β-Ga2O3 [C2/m], Si on Ga's site next to Zn on Ga's site, charge +1, at a 4-fold site of Ga, C1 symmetry, atom: the defect's Si, with 4 O as neighbours
functional: r²SCAN
Einstein frequency along the stiffest axis (all other atoms fixed): 670 cm⁻¹
second-highest vibrational wavenumber from the single-atom partial Hessian (all other atoms frozen): 625 cm⁻¹
single-atom vibrational frequency in the softest direction with all other atoms frozen: 602 cm⁻¹

wurtzite ZnO [P63mc], Na on Zn's site next to a vacancy of O, charge -1, Cs symmetry, atom: the defect's Na, with 3 O as neighbours
functional: RPBE at r2SCAN's lattice
Einstein frequency along the stiffest axis (all other atoms fixed): 301 cm⁻¹

zinc blende indium(III) phosphide, C_P-Se_P associate, charge 0, Cs symmetry, atom: the defect's C, with 4 In as neighbours
functional: r²SCAN
Einstein frequency along the stiffest axis (all other atoms fixed): 536 cm⁻¹
second-highest vibrational wavenumber from the single-atom partial Hessian (all other atoms frozen): 519 cm⁻¹
single-atom vibrational frequency in the softest direction with all other atoms frozen: 499 cm⁻¹

cubic gallium(III) phosphide, N_P-H_i associate, charge +1, C3v symmetry, atom: the defect's H, with 1 N as neighbours
functional: r²SCAN
Einstein frequency along the stiffest axis (all other atoms fixed): 3221 cm⁻¹
second-highest vibrational wavenumber from the single-atom partial Hessian (all other atoms frozen): 822 cm⁻¹
single-atom vibrational frequency in the softest direction with all other atoms frozen: 821 cm⁻¹

3C-silicon carbide, N_C-V_Si associate, 3C polytype, charge -1, C3v symmetry, atom: the defect's N, with 3 Si as neighbours
functional: RPBE at r2SCAN's lattice
Einstein frequency along the stiffest axis (all other atoms fixed): 733 cm⁻¹

2H-tungsten disulphide [P63/mmc], N_S-Ta_W associate, 2H polytype, at the measured lattice, charge 0, Cs symmetry, atom: the defect's N, with 2 W and 1 Ta as neighbours
functional: r²SCAN
Einstein frequency along the stiffest axis (all other atoms fixed): 617 cm⁻¹
second-highest vibrational wavenumber from the single-atom partial Hessian (all other atoms frozen): 594 cm⁻¹
single-atom vibrational frequency in the softest direction with all other atoms frozen: 575 cm⁻¹

cubic boron nitride, O_N-S_N associate, charge 0, Cs symmetry, atom: the defect's O, with 3 B as neighbours
functional: PBEsol at r2SCAN's lattice
Einstein frequency along the stiffest axis (all other atoms fixed): 804 cm⁻¹

HfO2 [Pca21], N on O's site next to Si on Hf's site, charge +3, at a 3-fold site of O, C1 symmetry, atom: the defect's Si, with 4 O and 1 N as neighbours
functional: r²SCAN
Einstein frequency along the stiffest axis (all other atoms fixed): 632 cm⁻¹
second-highest vibrational wavenumber from the single-atom partial Hessian (all other atoms frozen): 548 cm⁻¹
single-atom vibrational frequency in the softest direction with all other atoms frozen: 471 cm⁻¹

wurtzite aluminum nitride [P63mc], B_Al-C_N associate, charge 0, C1 but nearly Cs symmetry, atom: the defect's B, with 1 C and 3 N as neighbours
functional: HSE06 at r2SCAN's lattice
Einstein frequency along the stiffest axis (all other atoms fixed): 773 cm⁻¹

HZO [Pc], C_O-Ga_Hf associate, polar orthorhombic phase, Hf and Zr in alternate (001) planes, charge +3, at a 3-fold site of O, C1 symmetry, atom: the defect's C, with 3 O, 1 Ga, 1 Hf and 1 Zr as neighbours
functional: r²SCAN
remark: the structure may be metastable in r2SCAN
Einstein frequency along the stiffest axis (all other atoms fixed): 1037 cm⁻¹
second-highest vibrational wavenumber from the single-atom partial Hessian (all other atoms frozen): 811 cm⁻¹
single-atom vibrational frequency in the softest direction with all other atoms frozen: 759 cm⁻¹

C [Fd-3m], N on C's site next to N on C's site, charge +1, D3d symmetry, atom: the other of the defect's two N, with 3 C as neighbours
functional: RPBE at r2SCAN's lattice
Einstein frequency along the stiffest axis (all other atoms fixed): 925 cm⁻¹

monoclinic zirconium dioxide [P21/c], N_O-Si_Zr associate, charge +2, at a 3-fold site of O, C1 symmetry, atom: the defect's N, with 1 O, 1 Si and 1 Zr as neighbours
functional: r²SCAN
Einstein frequency along the stiffest axis (all other atoms fixed): 806 cm⁻¹
second-highest vibrational wavenumber from the single-atom partial Hessian (all other atoms frozen): 656 cm⁻¹
single-atom vibrational frequency in the softest direction with all other atoms frozen: 393 cm⁻¹

hexagonal lanthana, O_i defect, charge 0, at a 6-fold site of O, Ci but nearly C2h symmetry, atom: the defect's O, with 1 O and 4 La as neighbours
functional: r²SCAN
Einstein frequency along the stiffest axis (all other atoms fixed): 687 cm⁻¹
second-highest vibrational wavenumber from the single-atom partial Hessian (all other atoms frozen): 355 cm⁻¹
single-atom vibrational frequency in the softest direction with all other atoms frozen: 276 cm⁻¹

hafnon (hafnium orthosilicate), F_O-La_Hf associate, charge 0, Cs symmetry, atom: the defect's F, with 1 Si, 1 La and 1 Hf as neighbours
functional: r²SCAN
Einstein frequency along the stiffest axis (all other atoms fixed): 687 cm⁻¹
second-highest vibrational wavenumber from the single-atom partial Hessian (all other atoms frozen): 298 cm⁻¹
single-atom vibrational frequency in the softest direction with all other atoms frozen: 195 cm⁻¹

ZnTe [F-43m], Al on Zn's site, charge +1, Td symmetry, atom: the defect's Al, with 4 Te as neighbours
functional: r²SCAN
Einstein frequency along the stiffest axis (all other atoms fixed): 287 cm⁻¹
second-highest vibrational wavenumber from the single-atom partial Hessian (all other atoms frozen): 287 cm⁻¹
single-atom vibrational frequency in the softest direction with all other atoms frozen: 287 cm⁻¹

alpha-aluminum oxide [R-3c], Al_i defect, charge +3, S6 symmetry, atom: the defect's Al, with 6 O and 2 Al as neighbours
functional: HSE06 at r2SCAN's lattice
Einstein frequency along the stiffest axis (all other atoms fixed): 648 cm⁻¹